Simulation summary

ωB97M-V/SMD//B3LYP-D4 predicts that HO<sub>2</sub>⁻ (O-O intact) cleavage of the Ti-N bond of Ti(OH)<sub>3</sub>-NH<sub>2</sub> in aqueous solution, a cluster model of the oxidised surface of Ti nitride (microsolvated by 3 extra waters, 1 mol/L etchant, metal binds the entering ligand first) (remark: this method missed its lab check; includes the metal's uptake of water; the metal may hold too few waters) has an electronic energy of TS1 (Ti–O bond formation and 2 H transfers) relative to the separated reactants of -72.7 kJ/mol and a ΔE(TS2, Ti–N cleavage) relative to separated reactants of -95.8 kJ/mol. ωB97M-V/SMD//B3LYP-D4 gives the aqueous oxidation of the Si-As bond of SiH2(OH)-AsH2 (a cluster model of arsenic-doped silicon) by H2O2 with HCl (nonconcerted oxidation, 3 additional explicit H₂O, 1 M preformed etchant complex) (remark: this method missed its lab check; no saddle was found, so a constrained structure stands in for it) an electronic energy of the first transition state (Si-O bond formation) relative to the separated reactants of 15.9 kJ/mol.